Compound & Symmetry & System & Functional & Remark & Result \\
\hline
wurtzite AlN & P63mc & Be on Al's site next to Sc on Al's site, charge -1 & r2SCAN & such values missed their lab check, which had only other elements & Al 2p binding-energy shift from the defect-free crystal in the initial-state approximation (average of 4 atoms 2.7 Å from the defect center) -0.60 eV; Al 2p binding-energy shift from the defect-free crystal in the initial-state approximation (average of 2 atoms 4.0 Å from the defect center) -0.54 eV; Al 2p XPS binding energy shift from the pristine host (initial-state approximation, one atom 4.3 Å away from the defect center) -0.55 eV \\
theta-aluminum(III) oxide & - & vacancy–vacancy defect pair (V_O–V_O), charge -1, spin 1/2, on the O site with 3 Al at a mean 1.83 Å and the O site with 3 Al at a mean 1.79 Å, about C1 symmetry, nucleus: Al with 3 O at 1.79 to 1.84 Å, 3.15 Å from the atom with the most spin & HSE06 & - & ²⁷Al CQ 12.3 MHz; nuclear quadrupole coupling asymmetry η 0.87; Voronoi spin population of the atom 0.137 electrons; spin-up minus spin-down s occupation in the atom's PAW sphere 0.036 electrons; p-projected spin magnetization within the atom's PAW sphere 0.031 electrons; atomic d spin population ρd (PAW sphere) 0.008 electrons \\